Simulation summary

Crystal & Symmetry & System & Theory & Remark & Result \\
\hline
Cs$_{2}$PtF$_{6}$ (caesium hexafluoroplatinate(IV)) & P-3m1 & - & DFT (PBEsol) & - & mean atomic volume 18.4 A^3/atom \\
AgAuMgSr & R3m & (11-20) slab, film 11.7 angstroms in thickness & DFT (PBEsol) & - & density of states N(E) averaged over approximately E$_{F}$ ± 0.2 eV 0.399 states/eV per atom \\
Ni$_{5}$Co$_{3}$ & P2/m & neutral V$_{\mathrm{Ni}}$ (site 3 of 3), 32-atom simulation cell & r2SCAN meta-GGA & - & average outward breathing displacement of the defect's nearest neighbours -0.028 Å; maximum host-atom displacement 0.045 Å \\
Ba2ThS6 & #137 & (100)-oriented surface, d_slab = 8.2 Å & DFT (PBEsol) & - & electron affinity 3.74 eV \\
PdPtBa$_{2}$ & P2$_{1}$/m & - & HSE06 hybrid DFT & doubtful: it includes the strain energy of another functional's geometry & formation energy -0.76 eV atom⁻¹ \\
Au$_{3}$Ba$_{6}$Sb$_{2}$As & Immm & - & PBE0-1/3 & - & mean atomic volume 34.1 A^3/atom \\
Ta$_{5}$C$_{2}$N$_{3}$ & P-6m2 & neutral N$_{\mathrm{i}}$, 40-atom simulation cell & HLE17 & - & density of states N(E) averaged over approximately E$_{F}$ ± 0.4 eV 0.293 states/eV per atom \\
TiTa$_{2}$Ba$_{3}$O$_{9}$ & P-3m1 & - & DFT (PBEsol) & - & mean atomic volume 13.2 A^3/atom \\
Ta2NbV2N5 & P3m1 & neutral N vacancy (site 4 of 5), 40-atom cell & BEEF-vdW & - & density of states N(E) averaged over approximately E$_{F}$ ± 0.4 eV 0.263 states/eV per atom; spin polarization near E$_{F}$ 10.74 %; total spin moment per cell 0.755 μ_B; largest on-site spin moment 0.265 μ_B \\
SnLiRbBr$_{6}$ & P312 & - & SevenNet-l3i5+D3(BJ) (machine-learned potential) & - & formation energy -1.33 eV atom⁻¹ \\
Al$_{5}$InAs$_{5}$Sb & Pm & neutral Sb$_{\mathrm{i}}$, 24-site supercell, all Δμ = 0 relative to the elemental phases & PET-OMat-S+D3(BJ) (machine-learned potential) & - & formation energy E$_{f}$ 3.02 eV \\
HfFeCoGa & F-43m & Sn substituting for Ga, 1 in 8 & r2SCAN meta-GGA & - & density of states N(E) averaged over approximately E$_{F}$ ± 0.4 eV 0.540 states/eV per atom \\